First-principles data

CdMg2Te3 (Cc); a fit to the RPA's screening (on r2SCAN's bands); screening wave vector: 1.10 Å⁻¹
Zn8(NH2)3(OH)2F11 (P1); a fit to the RPA's screening (on r2SCAN's bands); screening wave vector: 1.36 Å⁻¹